V_Si near the interface of HfO2-capped SiO2 on Si(001) (on the Si side, 3.0 Å from interface 1 (SiO2 on the top (001) face of Si), site with 4 Si nearest neighbors) was studied in HISS (remark: one site in one model; one charge is only metastable; a nearby site is lower; a lower state of another sort isn't counted; not converged with the cell's size; the same calculation in HSE06 missed its lab check), where its -1/-2 trap level above the silicon valence band edge equals 1.42 eV.

Within B2GP-PLYP-D3(BJ)//ωB97X-D3(BJ), gaseous NiH(iPr-amd) (name: (N,N'-diisopropylacetamidinato)hydridonickel) (remark: the singlet is spin-contaminated, so the true gap may differ much) is found to have a relative electronic energy of the singlet (triplet = 0) of 0.41 eV.

Within HSE06 ΔSCF on r2SCAN+rVV10 geometries, a C atom (in C4H10AlO; bonded to 3 H and C; one of 2 alike) of reacted AlMe2(OiPr) (split into C4H10AlO (on Hf and O) and CH3 (on Hf)) on bare monoclinic HfO2(001) (coverage 0.95 per nm²) (remark: not checked against measurements; the surface is metastable, as it has a lower form; other products may be lower) is found to have a carbon 1s core-electron binding energy shift (ΔCEBE) relative to C bonded to 3 H and one C in gaseous (CH3)2AlOCH(CH3)2 of 0.01 eV.

Within transition-state theory on rev-vdW-DF2//r2SCAN+rVV10, the reaction O-H* + GaCl3 → O-GaCl2* + HCl (first ligand exchange) on OH-terminated amorphous InGaZnO4 (6.9 OH nm⁻²) (cell area 1.16 nm²) (remark: r2SCAN+rVV10 missed its lab check on barriers; one patch of a glass that a learned potential made; the products lie above the transition state) is found to have a log10 k for the surface reaction of the adsorbed reactant (k in s⁻¹, 100 °C) of -2.5, a log10 k for the surface reaction of the adsorbed reactant (k in s⁻¹, 200 °C) of 0.7, a log10 k for the surface reaction of the adsorbed reactant (k in s⁻¹, 300 °C) of 2.8 and a log10 k for the surface reaction of the adsorbed reactant (k in s⁻¹, 400 °C) of 4.2.

Within harmonic transition-state theory on RPBE//rev-vdW-DF2, SiHCl3(ads) → SiCl3(ads) + H(ads) over Cp-precovered (1.9 per nm²) Co/Si-terminated CoSi(100) (supercell area of 1.56 nm²) (remark: may be too fast, as any rise to the separated fragments isn't counted; the reactant is unbound in this method, so this means little) is found to have a base-10 logarithm of the forward reaction rate constant in s⁻¹ at 200 °C of 4.6, a base-10 logarithm of the forward reaction rate constant in s⁻¹ at 300 °C of 6.0 and a base-10 logarithm of the forward reaction rate constant in s⁻¹ at 400 °C of 7.0.

the conversion of adsorbed HCHO to adsorbed HCO plus adsorbed hydrogen on Ru(0001) covered beforehand by 0.6 p-cymene per nm² (1.59 nm² cell, cymene: p-cymene) was studied in r2SCAN+rVV10//rev-vdW-DF2 (remark: the same calculation in rev-vdW-DF2 missed its lab check on clean surfaces' barriers; an adsorbed state may be short-lived), where its reverse activation energy relative to the separately adsorbed products equals 0.41 eV.

An O atom (in C10H10O3Y; bonded to 2 O) of the adsorbed product of the step O-Y(C5H5)2* + O3 → O-Y(C5H5)(C5H5O3)* (earlier: YCp3 binds at O-H and loses Cp as CpH) on α-cristobalite SiO2 (101) with silanol number αOH = 4.9 nm⁻² (single silanols) (coverage 0.61 × 10¹⁴ cm⁻²) was studied in r2SCAN ΔSCF on r2SCAN+rVV10 geometries (remark: not checked against measurements; the product may have lower forms), where its initial-state part of the O 1s shift (relative to O bonded to 2 O in gaseous O3) equals -4.93 eV.

Within HISS, the gallium–indium complex (Ga_Ge–In_Ge) in Ge (germanium) (μ_tot(q = -1) = 1 μB, μ_tot(q = -2) = 0 μB) (remark: the pair isn't bound at some charges; this method missed its lab check) is found to have a (-/2-) defect level above the top of the valence band of 0.55 eV and a (-/2-) defect level below the bottom of the conduction band of 0.51 eV.

An O atom (neighbours Ga at 1.80 Å (which has 4 O), Ga at 1.89 Å (5 O), In at 2.13 Å (6 O); 3.46 Å from the defect) at an O vacancy holding one H (charge +1; as H on metal; the missing O was bonded to 1 In, 2 Ga and 1 Zn; nearest metals Ga at 1.8 Å, Zn at 1.8 Å, In at 2.2 Å, Ga at 2.9 Å and In at 3.7 Å) in amorphous 2:1:1 indium-gallium-zinc oxide was studied in r2SCAN (remark: not checked against measurements; a learned potential made the glass; without the cell's charged background, about 0.2 eV higher per unit of positive charge; with the core hole its sign may differ), where its ΔEB(O 1s, initial state) with respect to the pristine-film O average equals -0.57 eV and its initial-state O 1s core-level binding energy shift relative to the same atom in the defect-free structure equals -0.99 eV.

Within PBEsol, Nb_4 cluster adsorbed on Cu(100) (no chemical reaction with the support) (remark: the same calculation in r2SCAN+rVV10 missed its lab check) is found to have an energy difference between heaped or upright and flat-lying structures (former minus latter) of 1.85 eV.

Within rev-vdW-DF2, an ordered monolayer of the carboxylic acid C13H26O2 (R-COOH → RCOO* + H*, R = dodecyl, H* on a surface anion) on bare rutile TiO2(110) (5.23 molecules/nm², 2 per cell) (remark: not checked against measurements; sensitive to the slab's thickness; not every molecule is bonded to the surface; protons moved, so the layer isn't quite the equation's product) is found to have an energy of reaction per attached molecule starting from the unfunctionalised substrate and the gas (negative if downhill) of -2.27 eV and a monolayer formation energy per unit area from the uncoated surface and the gas (negative if favourable) of -11.9 eV/nm².

Within PBEsol on HSE06 geometries, the arsenic–scandium complex (As_Si–Sc_Si) in 4H-silicon carbide (4H polytype, charge +1, spin 1/2, on the hexagonal site of Si and the quasi-cubic site of Si, about Cs symmetry, nucleus: As with 4 C at 1.88 to 1.94 Å, part of the defect, 5.11 Å from the atom with the most spin) (remark: the isotropic part lacks core polarization; in a test radical the isotropic part was over 25% off the all-electron value) is found to have an A_iso(⁷⁵As) of -0.65 MHz and a ⁷⁵As anisotropic hyperfine constant b (A∥ = a + 2b) of 0.22 MHz.

the vapor-phase ligand metathesis of MoH3Cl2 with SiH4 giving MoH4Cl and SiH3Cl was studied in transition-state theory with Eckart tunneling on r2SCAN-D4//ωB97X-D3(BJ) (remark: not checked against measurements; a lower saddle may exist), where its log10(k∞/cm³ molecule⁻¹ s⁻¹) at 100 °C equals -22.6, its log10(k∞/cm³ molecule⁻¹ s⁻¹) at 200 °C equals -20.6, its log10(k∞/cm³ molecule⁻¹ s⁻¹) at 300 °C equals -19.3 and its log10(k∞/cm³ molecule⁻¹ s⁻¹) at 400 °C equals -18.3.

InSb (F-43m) with Sc on 3.12% of the In sites (4.5×10²⁰ cm⁻³) (periodic array of neutral dopants, at the undoped r2SCAN+rVV10 lattice, no spin-orbit coupling) was studied in HSE06 on r2SCAN geometries (remark: not checked against measurements), where its free-carrier-to-dopant ratio n_free/N_dop (carriers in host bands) equals 0.00, its calculated intrinsic band gap of the host material equals 0.317 eV and its calculated doped-supercell band gap (filled to empty bands, sampled k-points) equals 0.479 eV.

the reaction of HCl with Sn(OH)F2–OSn(OH)3 (model compound for SnO2) that cleaves the Sn–O linkage in aqueous solution (3 extra explicit H2O, [preassociated etchant] = 1 M, via initial coordination of the entering group to the metal) was studied in LC-ωPBE-D3(BJ)/SMD//B3LYP-D4 (remark: this method missed its lab check; the metal has fewer neighbors than in many solids, so may react far more easily than its film; the metal may hold too few waters; ωB97M-V's barriers on metals are below measured ones; forms with a further bridge, which can be much lower, were left out), where its overall free-energy barrier ΔG‡ (25 °C, largest climb from the reactants or any earlier minimum) equals 60.4 kJ mol⁻¹ and its log10(k_Eyring/s⁻¹) per bond at 25 °C with 1 mol/L pre-associated etchant equals 2.2.

interstitial Li in amorphous TiB2 (largest-void insertion with ionic relaxation, mean of the per-site values) was studied in RPBE on r2SCAN geometries (remark: not checked against measurements; a learned potential made the glass; the glass settled further at some sites), where its solution energy relative to bulk Li equals -0.20 eV.

the gas-phase protolysis Ta(NH2)2I3 + NH3 → Ta(NH2)3I2 + HI was studied in transition-state theory with Eckart tunneling on ωB97M-V//ωB97X-D3(BJ) (remark: this method missed its lab check on rates), where its log10 per-collision reaction probability (HPL, 100 °C) equals -7.8, its log10 per-collision reaction probability (HPL, 200 °C) equals -7.1, its log10 per-collision reaction probability (HPL, 300 °C) equals -6.6 and its log10 per-collision reaction probability (HPL, 400 °C) equals -6.3.

Within LAK on r2SCAN geometries, a Zn atom (bonded to 4 O; 2.34 Å from the defect) at interstitial H (charge -1; as a hydroxyl; nearest metals In at 2.3 Å, Zn at 2.3 Å, Zn at 2.6 Å, In at 2.7 Å and In at 2.8 Å) in amorphous In-Ga-Zn oxide (In:Ga:Zn = 3:1:1) (remark: such values missed their lab check; a learned potential made the glass; it may ionize in a larger cell; metals trap two of the electrons, and in HSE06 such forms are almost never as stable as charge +1) is found to have a ⁶⁷Zn NMR quadrupolar coupling parameter C_Q of -15.1 MHz.

oxygen vacancy (V_O) in the vicinity of the Al2O3/Al0.25Ga0.75N(0001) interface (4.8 Å into the amorphous Al2O3 from interface 1, the Ga face, (0001), of Al0.25Ga0.75N against Al2O3, total charge 0, reaction: the O vacancy + H2 → 2 H on its cations) was studied in r2SCAN (remark: one path at one site in one model; the products have a lower arrangement; not checked against measurements), where its ETS − EFS equals 2.09 eV and its reaction energy ΔEr (EFS − EIS) equals -1.37 eV.

The ligand transfer F* + SiCl3(CH3) → Cl* + SiFCl2(CH3), which hands Cl to a top Mg atom (originally bonded to 5 F) on MgF2(110) slab (1.58 nm² supercell) was studied in HSE06-D3(BJ)//r2SCAN+rVV10 (remark: not checked against measurements; the ligand ends on another atom), where its reaction energy from the separated reactants to the separated products equals -0.19 eV and its product desorption energy equals 0.55 eV.

Within r2SCAN+rVV10, NH2 adsorbed on hydroxylated α-Al2O3(0001), with 5.1 terminal OH and 5.1 bridging OH per nm² (coverage 0.73 per nm², intact) (remark: not checked against measurements; at best metastable, as a reacted form is lower in r2SCAN+rVV10; a bond of the surface opens) is found to have an energy of adsorption, negative when adsorption is favorable of -1.06 eV.

a regular O atom near the interface of amorphous SiO2 on β-Ga2O3(-201) (1.4 Å into the amorphous SiO2 from interface 1, total charge +1, reaction: among the atoms of O-H, a step that breaks Ga-O and O-H and forms O-H) was studied in HSE06 + transition-state theory with a kT/h prefactor (remark: one path at one site in one model; a more direct path may be much lower; not checked against measurements), where its decadic logarithm of the forward rate constant in 1/s, corrected for zero-point energy, at 125 °C equals 6.6 and its decadic logarithm of the forward rate constant in 1/s, corrected for zero-point energy, at 400 °C equals 9.4.

Within rev-vdW-DF2, a bilayer of GaSe-type Ga2SSe (S-Ga-Ga-Se from the bottom) on GaSe in AbbA CbbC stacking (sites lettered from the bottom, anions in capitals, strained to a common lattice) (remark: not checked against measurements) is found to have an out-of-plane potential difference (top minus bottom, in vacuum) of 238.7 mV, an interlayer shear frequency ωS in the rigid-layer model of 14.9 1/cm and a LB mode frequency (rigid-layer approximation) of 24.9 1/cm.

O2 on the GaN(0001) surface with three F atoms per four top-layer Ga (intact molecule, surface coverage 0.95 nm^-2) was studied in r2SCAN+rVV10 (remark: the slab has an unscreened polarization field), where its shortest nonbonded O···Ga distance between adsorbate O and surface Ga equals 2.59 Å and its largest O-O bond length change upon adsorption equals 0.000 Å.

An O atom (neighbours Zn at 2.05 Å (which has 5 O), In at 2.14 Å (5 O), In at 2.17 Å (6 O), In at 2.17 Å (5 O); 3.39 Å from the defect) at an O vacancy (charge +2; the missing O was bonded to 3 In and 1 Zn; nearest metals Zn at 1.3 Å, In at 2.3 Å, In at 2.4 Å, In at 2.9 Å and Zn at 3.2 Å) in amorphous In-Zn oxide (In:Zn = 5:1) was studied in LAK on r2SCAN geometries (remark: such values missed their lab check; a learned potential made the glass; includes a lasting rearrangement of the glass), where its ¹⁷O quadrupolar coupling constant C_Q equals 2.39 MHz and its electric field gradient asymmetry parameter equals 0.67.

the reaction MoCp2Cl2* → MoCp2Cl* + Cl* on Mo(110) precovered with 5.7 CH3 per nm² (supercell area of 1.75 nm²) was studied in harmonic transition-state theory on r2SCAN+rVV10//rev-vdW-DF2 (remark: the same calculation in rev-vdW-DF2 missed its lab check on clean surfaces' barriers; any barrier to entering the layer is left out; may be too fast, as any rise to the separated fragments isn't counted), where its log10 of the reactive sticking probability at 300 °C, assuming no blocking by the layer equals 0.0.

Within a mean-field microkinetic model on RPBE//rev-vdW-DF2 (worse than guessing on published processes), thermal ALD of HfSi on Si-terminated HfSi(210) (axes b < c < a) from Hf(CH3O)(MeCp)2(CH3), then SiHCl3, then H2 (doses: 10 Pa for 2 s then 100 Pa for 10 s then 100 Pa for 10 s, with 5 s purges) (remark: this model missed its lab check; the model has no sink for the precursor's carbon, so any that stays limits growth; some by-products' volatility is assumed; no growth of HfSi; that may be false, as this functional puts deposition too far uphill) is found to have a net GPC (Hf, 400 °C) of 0.00 atoms/nm² and a net GPC (Si, 400 °C) of 0.00 atoms/nm².

the gas-phase dissociative ionization e⁻ + NiH(iPr-amd) → Ni(iPr-amd) + H⁺ + 2 e⁻ (iPr-amd: N,N'-diisopropylacetamidinato) was studied in PBE0-D3(BJ)//ωB97X-D3(BJ) (remark: not checked against measurements), where its thermochemical threshold Eth(0 K) equals 16.22 eV.

Within PW6B95-D3(BJ)//ωB97X-D3(BJ), the product complex of the vapor-phase ligand redistribution InCl3 + SiF4 → InCl2F + SiClF3 (in the singlet electronic state) (remark: not checked against measurements) is found to have a ΔH_298 with respect to the isolated reactants of 80.8 kJ mol⁻¹.

Within HSE06 + one-dimensional multiphonon theory, a vacancy of P in zinc-blende GaP [F-43m] (net spin 0 μB at charge +3 and 1 μB at charge +2) (remark: one charge is never the lowest (negative U); such values missed their lab check badly, and real capture can be far faster) is found to have a hole-capture cross section of the +2 charge state at 300 K, direct multiphonon process of 1.3e-20 cm², a hole-capture cross section of the +2 charge state at 150 K, direct multiphonon process of 1.6e-21 cm², a hole-capture cross section of the +2 charge state at 450 K, direct multiphonon process of 3.1e-20 cm², a direct multiphonon hole capture coefficient at 300 K for the defect in charge state +2 of 1.9e-13 cm³/s and an Ea(σp) near 300 K, q = +2 before capture of 0.06 eV.

The hafnium–oxygen complex (Hf_Si–O_i) in β-silicon nitride [P63/m] (charge 0, atom: O with 1 N at 1.49 Å and 1 Hf at 2.03 Å, part of the defect) was studied in HSE06 ΔSCF on r2SCAN geometries (remark: such values missed their lab check), where its O 1s XPS chemical shift vs. O on the N site (q = +1) equals -2.55 eV.

CHCHNH adsorbed on Al-terminated NiAl(100) was studied in rev-vdW-DF2, where its nearest surface Al distance from adsorbate C equals 2.05 Å, its nearest surface Al distance from adsorbate N equals 2.02 Å, its internal C-H bond length of the adsorbate equals 1.10 Å, its carbon–carbon bond length in the adsorbate equals 1.38 Å, its internal C-N bond length of the adsorbate equals 1.40 Å and its internal N-H bond length of the adsorbate equals 1.03 Å.